First-principles data

Within RPBE//rev-vdW-DF2, the reaction cyclo[C(CH3)(O)CHCHCHCH]* → CH3C(O)CHCHCHCH* on Ru(0001) is found to have an E_TS − E_IS, with the adsorbed reactant as initial state of 0.81 eV.

A Zn atom (bonded to 4 O; 4.00 Å from the defect) (the higher in coupling of 2 such) at an O vacancy (charge 0; the missing O was bonded to 3 Ga; nearest metals Ga at 1.4 Å, Ga at 1.6 Å, Ga at 2.3 Å, Ga at 3.4 Å and Zn at 3.4 Å) in amorphous Ga-Zn oxide (Ga:Zn = 2:1) was studied in HSE06 on r2SCAN geometries (remark: such values missed their lab check; a learned potential made the glass), where its zinc-67 quadrupolar coupling C_Q equals -12.1 MHz.

An O atom (neighbours Ga at 1.91 Å (which has 3 O), Zn at 1.96 Å (4 O), Zn at 2.02 Å (4 O), Zn at 2.05 Å (4 O); 2.48 Å from the defect) at an O vacancy (charge 0; the missing O was bonded to 1 In, 1 Ga and 2 Zn; nearest metals Ga at 1.5 Å, In at 2.0 Å, Zn at 2.1 Å, Zn at 2.8 Å and Zn at 2.9 Å) in amorphous In-Ga-Zn oxide (In:Ga:Zn = 5:1:6) was studied in r2SCAN ΔSCF (remark: not checked against measurements; a learned potential made the glass), where its E_B(O 1s) − ⟨E_B(O 1s, defect-free film)⟩ equals 0.51 eV.

Within DFT (r2SCAN), chlorine substituted for silicon at the coincidence interface between silicon-terminated CoSi2(111) and titanium (0001) (one solute atom per 0.86 nm², matched at 7:12 surface cells, rotated by 10.9°, Ti strained by -2.2% and -2.2%) (remark: not checked against measurements; an idealized interface, with no sites tried inside the Ti; the partner has distorted; the host has moments that may be an artifact; the interface was relaxed in a higher electronic state; the solute relaxes over 1 Å off that site) is found to have a solute segregation energy to the energetically preferred site from a substitutional site in bulk CoSi2 (negative if bound) of -2.30 eV.

Within HSE06-D3(BJ)//r2SCAN+rVV10, the reaction O-H* + HfCp(OMe)3 → O-Hf(OMe)3* + CpH (HfCp(OMe)3 = (cyclopentadienyl)trimethoxohafnium) on amorphous MoO3 with 4.1 OH per nm² (a model of molybdenum's native oxide) (1.46 nm² cell) (remark: not checked against measurements; one patch of a glass that a learned potential made) is found to have a ΔE_r for forming the adsorbed products from the non-interacting reactants of -0.93 eV, a reaction energy to the fully separated products, referenced to the separated reactants of -0.61 eV and a by-product desorption energy of 0.33 eV.

Within r2SCAN+rVV10//rev-vdW-DF2, the process that consumes Rh(CH2CHCH2)(CO)2(g) and 4 O2(g) and evolves 5 CO2(g) and 5/2 H2(g) per atom of solid rhodium deposited (remark: this method missed its lab check, putting depositions too far uphill) is found to have a ZPE-uncorrected reaction energy (electronic energies only) of -16.86 eV, a reaction free energy at 200 °C with each gas at 1 bar of -18.18 eV, a reaction free energy at 300 °C with each gas at 1 bar of -18.40 eV and a reaction free energy at 400 °C with each gas at 1 bar of -18.62 eV.

the gas-phase reaction SeH(OtBu) → SeH(OH) + Me2C=CH2 was studied in ωB97M(2)//PBE0-D3(BJ) (remark: not checked against measurements), where its single-step barrier height in enthalpy at 298 K equals 226.0 kJ/mol.

an O vacancy near the interface of nitrided SiO2 on the polar faces of 4H-SiC (0.6 Å into the amorphous SiO2 from interface 2, the C face, (000-1), of 4H-SiC against nitrided SiO2, at a site bonded to 1 C + 1 Si) was studied in HISS (remark: one site in one model; the same calculation in HSE06 missed its lab check), where its effective correlation energy U_eff at charge state -1 equals -1.34 eV.

Within rev-vdW-DF2, adsorbed MoO2(CH3)Cl on Mo(111) (remark: some starts fell apart, so it may be short-lived) is found to have a shortest Mo(adsorbate)–Mo(surface) bond length of 2.50 Å, a shortest C-Mo distance (adsorbate C, surface Mo) of 2.36 Å, a shortest Cl-Mo distance (adsorbate Cl, surface Mo) of 2.38 Å, a shortest O-Mo distance (adsorbate O, surface Mo) of 2.00 Å, an adsorbate Mo–C bond length of 2.49 Å and a longest carbon-hydrogen bond length in the adsorbate of 1.12 Å.

Within r2SCAN-D4//rev-vdW-DF2, solid Sn(C5H11)2Cl2 (C5H11 has SMILES [CH2-]CCCC) (molecular crystal, space group P212121, 4 formula units per primitive cell, an ordered model of a disordered crystal) (remark: the same calculation in rev-vdW-DF2 missed its lab check on differences between like compounds) is found to have an E_sub (no ZPE or thermal corrections) of 110.9 kJ/mol, a Δ_subH at 298 K (approximated by static Δ_subE − 2RT) of 106.0 kJ/mol and a van der Waals (D4) contribution to the static-lattice sublimation energy of 59.8 kJ/mol.

Within r2SCAN+rVV10, a surface O atom (bonded to Ga, In and Zn; 2.5 Å below the adsorbate-free surface's top heavy atom) beside reacted ZnMe2 (split into CH3Zn (on O) and CH3 (on In)) on clean amorphous InGaZnO4 (coverage 0.86 per nm²) (remark: one small patch, and a learned potential made the glass; other products may be lower) is found to have an O–Ga bond length of 1.89 Å, an O–In bond length of 2.04 Å and an O–Zn bond length of 2.09 Å.

Within LAK ΔSCF on r2SCAN geometries, a Ga atom (neighbours O at 1.79, 1.82 and 1.83 Å; H at 1.67 Å; nearest metal Ga at 3.06 Å; 1.67 Å from the defect) at an O vacancy holding one H (charge -1; as H on metal; the missing O was bonded to 2 In and 2 Ga; nearest metals Ga at 2.0 Å, In at 2.2 Å, In at 2.4 Å, Ga at 2.5 Å and Ga at 3.3 Å) in amorphous indium-gallium oxide (3:1 In:Ga) (remark: not checked against measurements; a learned potential made the glass; it may ionize in a larger cell; metals trap two of the electrons, and in HSE06 such forms are almost never as stable as charge +1; includes a lasting rearrangement of the glass; without the cell's charged background, about 0.2 eV higher per unit of positive charge) is found to have an E_B(Ga 2p) − ⟨E_B(Ga 2p, defect-free film)⟩ of -0.15 eV.

the aqueous cleavage of the Si-N bond of Si(NHSiH3)2F-NHSiH3 (a cluster model of silicon nitride) by water (helped by NH4⁺) (3 further explicit waters, etchant at 1 mol/L, associative path) was studied in ωB97M-V/SMD//B3LYP-D4 (remark: this method missed its lab check; ωB97M-V's Si-N barriers are far below those from measured etch rates), where its effective activation Gibbs energy at 25 °C (maximum rise above the lowest preceding minimum, reactants included) equals 69.3 kJ/mol, its lg(k/s⁻¹) per bond from Eyring theory at 25 °C and c(etchant) = 1 mol/L equals 0.7 and its base-10 logarithm of the second-order rate constant per bond in L/(mol·s) from the Eyring equation at 25 °C and infinite dilution equals 0.7.

An O atom (of a hydroxyl; neighbours In at 2.12 Å (which has 5 O), In at 2.14 Å (5 O); H at 0.981 Å; 0.98 Å from the defect) at interstitial H (charge +1; as a hydroxyl; nearest metals In at 2.6 Å, In at 2.7 Å, In at 2.7 Å, Zn at 2.9 Å and Ga at 3.0 Å) in a-In–Ga–Zn–O with cation ratio In:Ga:Zn = 3:1:2 was studied in LAK on r2SCAN geometries (remark: such values missed their lab check; a learned potential made the glass; the structure isn't a minimum in HSE06), where its ¹⁷O quadrupolar coupling constant C_Q equals 6.19 MHz and its electric field gradient asymmetry parameter equals 0.74.

B on Hf's site in 1T-HfS2 in P-3m1 (in the growth that favours it most, with chemical potentials relative to the elements of -0.75 eV for B and -4.82 eV for Hf) was studied in r2SCAN+rVV10 with HSE06 band edges (remark: not checked against measurements), where its formation energy (charge +1, Fermi level at VBM) equals 1.83 eV, its formation energy (charge -1, Fermi level at VBM) equals 2.73 eV and its formation energy with the Fermi level at midgap equals 1.80 eV.

Re_Zr in t-zirconia was studied in r2SCAN with HSE06 band edges, where its most positive thermodynamically stable charge state equals 3 e and its lowest stable charge state equals -1 e.

Al/Co-terminated CoAl(110): AlH2(N(CH3)2)* -> AlH2* + N(CH3)2* was studied in RPBE//rev-vdW-DF2, where its E_TS − E_IS, with the adsorbed reactant as initial state equals 1.51 eV and its transition-state energy referenced to the vapor-phase reactant equals -1.35 eV.

the aqueous cleavage of the Si-Si bond of SiH-Si across the dimer of a nine-atom cage cut from Si(100) and capped with H (a cluster model of silicon) by F⁻ (3 further explicit waters, etchant at 1 mol/L, associative path) was studied in ωB97M-V/SMD//B3LYP-D4 (remark: this method missed its lab check), where its Gibbs free energy change from the separated reactants to the product complex at 25 °C equals -26.6 kJ/mol.

The reaction WF6 → WF5* + F* on a-HfO2 slab with 6.7 surface OH per nm² (1.19 nm² cell, gas at 10 Pa) was studied in transition-state theory on optB88-vdW//r2SCAN+rVV10 (remark: r2SCAN+rVV10 missed its lab check on sticking probabilities; a higher saddle may lie on the way; includes a rearrangement of the surface; one patch of a glass that a learned potential made; other bonds change too), where its common logarithm of the forward reaction rate coefficient (per second, from the adsorbed state) at 250 °C equals 6.4.

The reaction Al(CH3)3(g) → Al(CH3)2* + CH3* (dissociative adsorption; Al(CH3)2 goes to the Ga atom and CH3 to the As atom) at two top atoms that surface each other across a trough (bare Ga and bare As) on bare GaAs(110) surface (1.35 nm² cell) was studied in r2SCAN+rVV10, where its ZPE correction to the activation barrier, relative to the adsorbed state equals -0.03 eV, its ZPE contribution to the saddle-point energy relative to the separated reactants equals 0.01 eV, its ΔE_ZPE of adsorption, prior to reaction equals 0.04 eV and its ZPE contribution to the overall reaction energy, from the separated reactants to the product equals 0.05 eV.

Within rev-vdW-DF2, a bilayer of α-In2Se3 (fourfold side up) on α-In2Se3 (fourfold side down) in AbBcA BaCcB stacking (under a vertical pressure of 2 GPa, sites lettered from the bottom, anions in capitals) (remark: not checked against measurements; a layer's own planes slip at some shifts, so it may keep its form only by symmetry) is found to have a potential step ΔV (upper minus lower vacuum) of 50.1 mV, an interlayer C-mode frequency (rigid-layer approximation) of 18.0 1/cm, a rigid-layer compressional mode frequency of 31.4 1/cm and an average electrostatic potential at the top-layer atoms relative to the bottom-layer atoms of 50.6 mV.

Within vdW-DF2, HfCl4 adsorbed on bare Ta(110) (coverage 0.81 per nm², intact) (remark: partly dissociated, with a bond stretched by over 18%) is found to have a shortest adsorbate–surface Hf–Ta distance of 2.87 Å.

The metal atom (of those within 4 Å) whose 1s level changes most at interstitial H (charge +1) in a-In–Ga–Zn–O with cation ratio In:Ga:Zn = 10:1:1 was studied in r2SCAN ΔSCF (remark: not checked against measurements; a learned potential made the glass), where its Zn 2p binding energy shift scatter (1σ, 5 sites where the selected atom is Zn) equals 0.17 eV.

[Fe(C3H7NO2)(OH)(H2O)4]2+ (solvent: water) (octahedral, sextet, ligand bound by 1 carboxyl O, protonated at amine N; ligand, in any protonation state: L-alaninate) was studied in ωB97M-V/SMD//B3LYP-D4 with no outer waters, where its Fe–O(carboxyl) Wiberg bond index equals 0.22, its iron–hydroxo Wiberg bond order (WBO) equals 0.68, its WBI_min(Fe–OH2) equals 0.20 and its greatest Fe–O_w Wiberg index among the water ligands equals 0.24.